First-principles data

Crystal  Symmetry  System  Theory  Result
(011)-oriented orthorhombic CaAl2Se2S2 surface  Cccm  terminated by SeS over Al  r2SCAN  vertical relaxation of surface sulfur (negative towards the centre of the slab) 0.03 Å; vertical relaxation of surface selenium (negative towards the centre of the slab) 0.15 Å
(11-20)-oriented rhombohedral Rh3PdIn4 surface  R-3m  terminated by Rh3PdIn4 over Rh3PdIn4  r2SCAN  vertical relaxation of surface rhodium (negative towards the centre of the slab) -0.16 Å; vertical relaxation of surface palladium (negative towards the centre of the slab) -0.10 Å; vertical relaxation of surface indium (negative towards the centre of the slab) 0.18 Å
(10-10)-oriented hexagonal LiBeSb surface  P6_3mc  terminated by a half-occupied layer of Li over BeSb  r2SCAN  vertical relaxation of surface lithium (negative towards the centre of the slab) -0.31 Å
pinchite (Hg5O4Cl2)  -  (010) surface plane, terminated by Hg over HgO2  r2SCAN  vertical relaxation of surface mercury (negative towards the centre of the slab) -0.22 Å
(100)-oriented monoclinic Sc6InS3 surface  P2_1/m  terminated by In over Sc  r2SCAN  vertical relaxation of surface indium (negative towards the centre of the slab) -0.18 Å
(10-10)-oriented hexagonal K6MnS4 surface  P6_3mc  terminated by K over 2 K  r2SCAN+rVV10  vertical relaxation of surface potassium (negative towards the centre of the slab) -0.19 Å
(001)-oriented tetragonal Y5AlTe4 surface  I4/m  terminated by Y5AlTe4 over Y5AlTe4  r2SCAN+rVV10  vertical relaxation of surface tellurium (negative towards the centre of the slab) 0.21 Å; vertical relaxation of surface aluminum (negative towards the centre of the slab) 0.12 Å
(103)-oriented MoSi2-type Hf2Cu surface  I4/mmm  terminated by Hf2Cu over Hf2Cu  r2SCAN  vertical relaxation of surface hafnium (negative towards the centre of the slab) -0.02 Å; vertical relaxation of surface copper (negative towards the centre of the slab) -0.19 Å
MnPd3Pt2  Cmmm  (131) surface, ending in MnPd3Pt2 over MnPd3Pt2  r2SCAN  vertical relaxation of surface palladium (negative towards the centre of the slab) 0.01 Å; vertical relaxation of surface platinum (negative towards the centre of the slab) -0.05 Å; vertical relaxation of surface manganese (negative towards the centre of the slab) -0.03 Å
(001)-oriented monoclinic LaCO surface  C2/m  terminated by O over La  r2SCAN  vertical relaxation of surface oxygen (negative towards the centre of the slab) -0.11 Å
(110)-oriented orthorhombic Y3Cu2 surface  Cmmm  terminated by Y over Cu  r2SCAN  vertical relaxation of surface yttrium (negative towards the centre of the slab) -0.15 Å
(010)-oriented orthorhombic Sm3InS6 surface  Pnnm  terminated by Sm over S and S  r2SCAN  vertical relaxation of surface samarium (negative towards the centre of the slab) -0.54 Å
Y2Si2O7  P21/m  (103) surface, ending in SiO2 over Y2O3  r2SCAN  vertical relaxation of surface oxygen (negative towards the centre of the slab) -0.11 Å; vertical relaxation of surface silicon (negative towards the centre of the slab) -0.37 Å
(010)-oriented orthorhombic La3Ni3Zn surface  Cmcm  terminated by 2 La over Ni  r2SCAN  vertical relaxation of surface lanthanum (negative towards the centre of the slab) -0.39 Å
monoclinic Zn2MoO4(SeO3)  P2_1  (101) surface plane, terminated by O over O, Se (out of MoOSe), MoO (out of MoOSe), 2 O, ZnO2 and Zn  r2SCAN  vertical relaxation of surface oxygen (negative towards the centre of the slab) -0.13 Å
(001)-oriented tetragonal YAg2Si2 surface  I4/mmm  terminated by a half-occupied layer of Ag over Si  r2SCAN  vertical relaxation of surface silver (negative towards the centre of the slab) -0.48 Å